DFT results

crystal	space group	system	functional	remark	result
3C-SiC	No. 216	Mg substituting for Si (Mg_{Si}), 3C polytype, charge +1, spin 3/2, about Td symmetry, nucleus: Si with 4 C at 1.88 Å, 4.61 Å from the atom with the most spin, mean of 12 alike	hybrid DFT (HSE06)	the isotropic part lacks core polarization	isotropic ²⁹Si hyperfine coupling a 0.04 MHz; axial ²⁹Si hyperfine coupling b (A∥ = a + 2b) -0.42 MHz
chlorine adatom on Si-terminated PtSi(011) (lattice axes b < a < c) bearing 10.1 preadsorbed Si atoms per square nanometre	-	surface cell area 1.58 nm²	optB88-vdW//rev-vdW-DF2	the same calculation in rev-vdW-DF2 missed its lab check on clean surfaces	adsorption energy (negative if bound) -3.71 eV; change in adsorption energy from the clean surface (positive if weaker) 0.08 eV
Cr solute atom at the [001] symmetric tilt Σ5 (210) grain boundary in face-centred cubic Cu	-	Cu substitutional site, 1.1 Å off the boundary plane, 1 solute/0.86 nm²	DFT (r2SCAN)	this method missed its lab check	segregation energy from a substitutional site in bulk Cu (negative if bound) 0.17 eV
Si-site P substitution at the coincidence interface joining tetragonal MoSi2(110) to O-terminated α-quartz-type SiO2(0001)	-	one solute per 1.59 nm² of interface, lattice-matched at 9:7 surface cells with a 19° twist, mismatch strain of 4.4% and 4% taken up by SiO2	RPBE	the same calculation in r2SCAN missed its lab check; an idealized interface, with no sites tried inside the SiO2; the partner has distorted; the conductor would break within itself first; the fracture surfaces are metastable; the bare oxygen-rich face may have a lower form	Rice-Wang change in the work of separation per solute atom (negative if embrittling) (solute on the MoSi2 fracture surface) -1.10 eV
elementary step CO2* → CO* + O* at the Al/Ru-terminated (110) surface of RuAl	-	-	rev-vdW-DF2	not checked against measurements	reaction energy (each species adsorbed separately) -1.62 eV
α-Al2O3	-	Ni in an interstitial position (Ni_{i}), spin state with total moment 1 μB for defect charge +3 and 2 μB for defect charge +2	DFT (r2SCAN)	from an extrapolated curve; such barriers missed their lab check, and real ones can be far lower	Marcus capture barrier (hole capture at charge +2) 0.22 eV
HfO2	Pca21	Sr on Hf's site next to Ta on Hf's site, charge -2, spin 1/2, about C1 symmetry, nucleus: O with 3 Hf at 2.12 to 2.28 Å and 1 Ta at 2.15 Å, 2.15 Å from the atom with the most spin	hybrid DFT (HSE06)	the electron may be partly the host's own	principal ¹⁷O hyperfine value (smallest in size) 4.37 MHz; principal ¹⁷O hyperfine value (middle in size) -5.23 MHz; principal ¹⁷O hyperfine value (largest in size) 5.52 MHz; core-polarization part of the isotropic ¹⁷O hyperfine coupling 1.29 MHz
silyl-transfer reaction HfI4 + Si2Cl6 → Hf(SiCl3)I3 + SiCl3I in the gas phase	-	-	PW6B95-D3(BJ)//ωB97X-D3(BJ)	not checked against measurements	activation enthalpy at 298 K (from separated reactants, singlet path) 146.3 kJ/mol
titanium nitride TiN	No. 225	triangular-microfaceted close-packed step (B step) between Ti-terminated (111) terraces, unreconstructed monolayer-high step on vicinal (331) with 6.0 Å wide terraces, second most favorable edge termination in PBEsol at the midpoint of the chemical potential range, 2-fold Ti as its least coordinated atom, N-deficient by 0.33 atoms per step repeat compared with bulk plus terraces, at the 2-fold coordinated Ti atom with a 2.53 Å bond cutoff	DFT (PBEsol)	-	outward displacement from the bulk site (normal to the vicinal surface) -0.18 Å; mean change in its bond lengths from the bulk -6.3 %; centre of its occupied d states (relative to the Fermi level) -2.00 eV
diamond-cubic Ge	No. 227	S substitutional adjacent to a B substitutional (S_{Ge}–B_{Ge}), at the measured lattice, charge 0, spin 1/2, about Cs symmetry, nucleus: Ge with 4 Ge at 2.45 Å, 6.12 Å from the atom with the most spin, mean of 2 alike	PBEsol on HSE06 geometries	-	net spin on the atom (in its Voronoi cell) 0.017 electrons
bixbyite In2O3	Ia-3	Pd on In's site, charge 0, spin 1/2, on the In site with 6 O at a mean 2.18 Å, about Ci symmetry, nucleus: In with 6 O at 2.14 to 2.24 Å, 3.35 Å from the atom with the most spin, mean of 2 alike, the lower in axial coupling's size of 2 such	DD-PBE0 on HSE06 geometries	-	quadrupole coupling eQVzz/h of ¹¹⁵In 148 MHz; net spin on the atom (in its Voronoi cell) -0.001 electrons
H-terminated Si0.5Ge0.5(100)-(2×1) with one H per dimer atom	-	etch step (*Ge)(*Si)GeF2 + HF(g) + H2O(g) → (*Ge)GeF3 + *SiH + H2O(g) (HF breaking the Ge-Si back bond, with H2O as the proton's relay; once the site has reacted with 1 HF), at the Ge initially bonded to F at 1.75 and 1.77 Å, Si at 2.39 Å and Ge at 2.43 Å, breaking its 2.39 Å bond, 1.22 nm² cell	RPBE//r²SCAN+rVV10	r2SCAN+rVV10 missed its lab check on barriers; a lower path may exist; one random arrangement of the alloy	activation barrier (from the adsorbed state) 2.00 eV; transition-state energy (relative to the separated reactants) 1.70 eV; reverse barrier (from the adsorbed products) 1.46 eV